DFT results

RhAl (Pm-3m), randomly placed interstitial N atoms, 11.8 per 100 lattice sites by r2SCAN on PBEsol geometries (remark: a cell changed shape, which a film might not allow; not fully relaxed) → rough share of the projected density of states at the Fermi level (on Rh) 92 %, rough share of the projected density of states at the Fermi level (on Al) 2 %, rough share of the projected density of states at the Fermi level (on N) 5 %
LuOs2Si2 (I4/mmm), (111) single crystal, transport along [1-10], fully diffuse surface scattering (p = 0) by r2SCAN + a Boltzmann size-effect model (remark: not checked against measurements; its bulk resistivity comes from a calculation that missed its lab check) → thin-film resistivity at 295 K (5 nm thick) 30.1 μΩ cm, thin-film resistivity at 295 K (10 nm thick) 25.9 μΩ cm, thin-film resistivity at 295 K (20 nm thick) 23.6 μΩ cm
amorphous In-Ga-Zn oxide (In:Ga:Zn = 1:3:2), Ga atom (with a share of the trapped electrons; neighbours O at 1.85, 1.91 and 1.99 Å; nearest metal Zn at 2.33 Å; 3.67 Å from the defect) at interstitial H (charge -1; as a hydroxyl; nearest metals Ga at 2.5 Å, Zn at 2.5 Å, Ga at 2.6 Å, In at 3.0 Å and Zn at 3.4 Å) by HSE06 ΔSCF on r2SCAN geometries (remark: not checked against measurements; a learned potential made the glass; metals trap two of the electrons, and in HSE06 such forms are almost never as stable as charge +1; without the cell's charged background, about 0.2 eV higher per unit of positive charge) → core-level Ga 2p binding-energy shift (relative to its element's mean in the defect-free film) -1.04 eV
Rh(CO)4/Rh(111) by rev-vdW-DF2 (remark: this method missed its lab check; a ligand is bound by another atom than usual) → formation energy (against Rh(s), CH4(g), H2O(g) and H2(g)) 4.63 eV
O-substituted InP (F-43m, 3.12% O occupancy on the P site, 6.1×10²⁰ cm⁻³), non-SOC calculation, ordered array of charge-neutral dopants, undoped r2SCAN+rVV10 cell parameters by TASK on r2SCAN geometries (remark: not checked against measurements; its carriers are neither clearly free nor bound) → calculated mean energy of the majority-spin impurity band in the gap (above the valence band edge) 1.24 eV, calculated bottom of the majority-spin impurity band in the gap (above the valence band edge) 0.74 eV, calculated top of the majority-spin impurity band in the gap (above the valence band edge) 1.35 eV, filling of the majority-spin impurity band in the gap 96 %, share on O of the majority-spin impurity band in the gap 8 %, share on O's neighbors of the majority-spin impurity band in the gap 35 %
Ge(100)-(2×1):H with one H per dimer atom, SiH4 adsorbed, lateral cell area: 1.28 nm² by transition-state theory on optB88-vdW//r2SCAN+rVV10 (remark: not checked against measurements) → Arrhenius activation energy of molecular desorption (250 °C) 0.15 eV, log10 of the rate constant of molecular desorption in s⁻¹ (150 °C) 12.0, log10 of the rate constant of molecular desorption in s⁻¹ (250 °C) 12.3, log10 of the rate constant of molecular desorption in s⁻¹ (350 °C) 12.6, log10 of the rate constant of molecular desorption in s⁻¹ (450 °C) 12.7
the reaction TiNBr* → TiBr* + N* on N/Ti-terminated TiN(100) by RPBE//rev-vdW-DF2 (remark: this method puts whole depositions too far uphill) → reaction energy (each species adsorbed separately) 3.11 eV
Cu2O (Pn-3m), Mg on Cu's site, in its lowest form at each charge by DD-r2SCAN (remark: not checked against measurements) → lowest principal value of the elastic dipole (positive if it expands the crystal) (charge +1, Fermi level at the valence band top) -10.3 eV, middle principal value of the elastic dipole (positive if it expands the crystal) (charge +1, Fermi level at the valence band top) -9.0 eV, highest principal value of the elastic dipole (positive if it expands the crystal) (charge +1, Fermi level at the valence band top) -7.6 eV
wurtzite GaN containing 50 at.% indium relative to total cations, fully relaxed, one Ga24In24N48 SQS, uniform switching through the layered hexagonal (P6_3/mmc) structure by r²SCAN (remark: the same calculation in r2SCAN+rVV10 missed its lab check; real films switch at far lower fields) → intrinsic coercive field from the path's steepest slope (forward) 33.4 MV/cm, intrinsic coercive field from the path's steepest slope (backward) 33.3 MV/cm
hydroxylated monoclinic HfO2(-111), with 2.3 terminal OH and 2.3 bridging OH per nm², C atom (bonded to 3 H and C; one of 2 alike) of intact adsorbed iPrOH, coverage 0.76 per nm² by r2SCAN+rVV10 → bond length C-H 1.09 Å, bond length C-C 1.52 Å, height above the adsorbate-free surface's top heavy atom 2.5 Å
first saddle point on the reaction path for Hf–O bond rupture by H3PO4 in water-solvated Hf(OH)3-OHf(OH)3 (cluster model for HfO2), 3 further explicit waters, etchant at 1 mol/L, a path on which the metal first binds the new group; at this point: Hf-O forms by B3LYP-D4/C-PCM → Hf-O distance (bond to the leaving group) 2.180 Å, magnitude of the imaginary frequency 74 cm-1, Hf-O distance (forming bond) 2.984 Å, angle between the forming bond and the bond to the leaving group 78 degrees
tBuNH2 adsorbed on α-cristobalite SiO2(101) with 4.9 single silanols per nm², 0.61 intact molecules per nm² by ωB97M-V//r2SCAN+rVV10 (remark: the same calculation in r2SCAN+rVV10 missed its lab check) → adsorption energy (negative if bound) -0.90 eV
the aqueous cleavage of the Hf-O bond of Hf(OH)2F-OHf(OH)3 (a cluster model of HfO2) by H2O2 (keeping its O-O bond), 3 further explicit waters, etchant at 1 mol/L, a path on which the metal first binds the new group by LC-ωPBE-D3(BJ)/SMD//B3LYP-D4 (remark: this method missed its lab check; includes the metal's uptake of water; the metal may hold too few waters; forms with a further bridge, which can be much lower, were left out) → Gibbs energy of the fifth transition state relative to the separated reactants (Hf-O breaks, 25 °C) -58.4 kJ/mol, Gibbs energy of the product complex relative to the separated reactants (25 °C) -64.7 kJ/mol
an isolated pair of neutral Ar and As atoms, lowest electronic state found, spin-unrestricted by scalar-relativistic r2SCAN → expectation value of S² (0.5 Å apart) 8.75, expectation value of S² (0.6 Å apart) 3.76, expectation value of S² (0.7 Å apart) 3.76, expectation value of S² (0.8 Å apart) 3.76, expectation value of S² (0.9 Å apart) 0.76, expectation value of S² (1 Å apart) 0.76
dissociation of adsorbed cyclo[CH2CH2CH2CHCH] into cyclo[CH2CH2CHCHCH]* and H* on Mo(110) by optB88-vdW//rev-vdW-DF2 (remark: not checked against measurements) → reaction energy (each species adsorbed separately) -0.24 eV
surface-bound MoOI2 on silicon-terminated Mo3Si(110) by r2SCAN+rVV10//rev-vdW-DF2 (remark: the same calculation in rev-vdW-DF2 missed its lab check on binding energies) → harmonic free energy of adsorption at 10 Pa (200 °C) -3.14 eV, harmonic free energy of adsorption at 10 Pa (300 °C) -2.82 eV, harmonic free energy of adsorption at 10 Pa (400 °C) -2.52 eV
the gas-phase reaction TiEtCl3 → TiHCl3 + C2H4 by PBE0-D3(BJ) (remark: not checked against measurements) → reaction enthalpy at 298 K 165.2 kJ/mol, reaction entropy at 298 K and 1 bar 143 J/(mol K)
HfF4(100) with a single HfF4 unit added, reaction HfCl2* + F* + HCl(g) → HfCl3* + HF(g) at the added Hf atom (originally bonded to 6 F), lateral cell area of 1.52 nm² by ωB97M-V//r2SCAN+rVV10 (remark: not checked against measurements) → reaction energy of the ligand's uptake 0.32 eV
a-Si3N4 surface bearing 4.3 NH2 groups and 4.3 NH groups per nm², reaction [C5H7O2]* + Mo(MeCp)(CO)2(NO) → [C5H7O2]Mo(MeCp)(CO)(NO)* + CO (Mo(MeCp)(CO)2(NO) = dicarbonyl(methylcyclopentadienyl)(nitrosyl)molybdenum) at a full inhibitor layer of acetylacetone (enol) (bound by Hacac + NH2* → C5H7O2* + NH3; 3.4 per nm²), A = 1.16 nm², P = 10 Pa by transition-state theory on r2SCAN+rVV10 (remark: not checked against measurements; from a constrained structure, not a true saddle; its edge-sharing tetrahedra may be unusually reactive; one patch of a glass that a learned potential made; the slab has a lower form; with estimated vibrations) → Arrhenius activation energy of the reaction from the adsorbed state (250 °C) 1.66 eV, log10 of the prefactor of the reaction from the adsorbed state in s⁻¹ (250 °C) 12.4, log10 of the rate constant of the reaction from the adsorbed state in s⁻¹ (250 °C) -3.7, log10 of the reverse rate constant in s⁻¹ (250 °C) 7.4, log10 of the reaction probability per collision (250 °C) -16.4
transition state for the gas-phase protolysis reaction SiHCl3 + HI → SiHCl2I + HCl, on the S = 0 spin surface by ωB97X-D3(BJ) → magnitude of the imaginary frequency 380 cm-1, total Hirshfeld charge on the first reactant's atoms 0.07 e
indium gallium oxide (amorphous, 3 In per 1 Ga), O atom (neighbours Ga at 2.02 Å (which has 4 O), In at 2.16 Å (5 O), In at 2.22 Å (5 O), In at 2.26 Å (5 O); 2.65 Å from the defect) at an O vacancy (charge +1; the missing O was bonded to 4 In; nearest metals In at 2.2 Å, In at 2.3 Å, In at 2.3 Å, In at 2.4 Å and In at 3.6 Å) by LAK on r2SCAN geometries (remark: not checked against measurements; a learned potential made the glass; it may ionize in a larger cell; this form is never the stable one in HSE06) → isotropic ¹⁷O hyperfine coupling -63.7 MHz, principal ¹⁷O hyperfine value (smallest in size) -56.7 MHz, principal ¹⁷O hyperfine value (middle in size) -57.0 MHz, principal ¹⁷O hyperfine value (largest in size) -77.5 MHz
CH3C(CH2)CH3 adsorbed on Ru(0001) by optB88-vdW//rev-vdW-DF2 (remark: the same calculation in rev-vdW-DF2 missed its lab check on binding energies) → harmonic free energy of adsorption at 10 Pa (200 °C) -0.09 eV, harmonic free energy of adsorption at 10 Pa (300 °C) 0.18 eV, harmonic free energy of adsorption at 10 Pa (400 °C) 0.45 eV
the gas-phase dissociation Ta(NMe2)3⁺ → Ta(NMe2)2 + NMe2⁺ by ωB97M-V//ωB97X-D3(BJ) (remark: not checked against measurements; a ground state's spin is unsure; the ion is taken intact, though it has a lower isomer) → dissociation energy at 0 K 7.51 eV
an isolated pair of neutral Kr and I atoms, lowest electronic state found, spin-unrestricted by scalar-relativistic ωB97M-V (remark: unlike r2SCAN's) → net number of unpaired spins (0.5 Å apart) 3
a single Ru adatom on W(110) with Ti in a quarter of its top layer by transition-state theory on r2SCAN+rVV10 (remark: not checked against measurements; the added element's arrangement is assumed) → rate per path of hopping in the easiest direction (25 °C) 2.2e-07 s⁻¹, rate per path of hopping in the easiest direction (100 °C) 0.0014 s⁻¹, rate per path of hopping in the easiest direction (250 °C) 33 s⁻¹, rate per path of hopping in the easiest direction (400 °C) 8600 s⁻¹
diamond cubic Si, indium–vacancy pair, overall spin moment 2 μB when the defect charge is -1, 1 μB when it is -2 by r²SCAN (remark: it has rearranged away from the named sites; the spin is unsure; one charge would lose its carrier to a band) → mass-weighted displacement ΔQ between the charge states (-1/-2) 0.50 amu^½ Å, largest displacement of an atom between the charge states (-1/-2) 0.03 Å
stack of α-In2Se3 (fourfold side down), α-In2Se3 (fourfold side down) and α-In2Se3 (fourfold side up) (bottom to top) in AbBcA CaAbC BaCcB stacking, stacking order: bottom → top, anions: uppercase by HSE06 on r2SCAN+rVV10 geometries (remark: not checked against measurements; rough, as the gap is nearly or fully closed) → share of the conduction band minimum on layer 2 from the bottom 6 %, share of the conduction band minimum on layer 3 from the bottom 1 %
amorphous phase of In-Ga-Zn-O with 5:1:3 cation stoichiometry, O atom (of a hydroxyl; neighbours Zn at 2.03 Å (which has 4 O), In at 2.36 Å (6 O), In at 2.39 Å (6 O); H at 0.969 Å; 0.97 Å from the defect) at interstitial H (charge +1; as a hydroxyl; nearest metals Zn at 2.4 Å, In at 2.7 Å, Ga at 2.8 Å, In at 2.8 Å and Zn at 3.0 Å) by LAK ΔSCF on r2SCAN geometries (remark: a learned potential made the glass; without the cell's charged background, about 0.2 eV higher per unit of positive charge) → core-level O 1s binding-energy shift (relative to its element's mean in the defect-free film) 1.85 eV
TiSi2 (Fddd), (001) facet, C54 structure, axes b < a < c, 17.0 Å slab, relaxed in the 1×1 cell, cut between atomic planes 2.13 Å apart, with Ti and Si outermost on both sides, for the Si atom 2.14 Å below the outermost atom by r²SCAN → outward displacement from the bulk site -0.02 Å, lateral displacement from the bulk site 0.01 Å, Bader charge -0.59 e, shortest Si-Si distance 2.464 Å
F occupying the oxygen site in amorphous 2:1:3 In-Ga-Zn oxide, charge -1, as a fluoride ion, with two electrons trapped near it, with F bonded to In at 2.12 Å, In at 2.15 Å by r²SCAN (remark: a learned potential made the glass; the ion has left its site, so it's more like an interstitial near a neutral vacancy; in a larger cell the conduction band may take its electrons) → highest harmonic wavenumber of the defect's atoms, with the host held 443 cm-1, Bader charge of that F -0.79 e
amorphous W64B20N16, without spin by r²SCAN (remark: a learned potential made the glass) → mean Bader charge of B -0.95 e, mean Bader charge of N -1.54 e, mean Bader charge of W 0.70 e
3R-MoS2 (R3m), interstitial Si by r2SCAN+rVV10 with HSE06 band edges (remark: a lower state may be missing) → zero phonon line (hole capture at charge 0) 1.04 eV, relaxation energy (hole capture at charge 0) 0.46 eV, mean phonon energy (hole capture at charge 0) 18 meV, lower bound on the Huang Rhys factor (hole capture at charge 0) 25.1, classical barrier to nonradiative capture (hole capture at charge 0) 0.18 eV, emission width at 300 K (hole capture at charge 0) 0.37 eV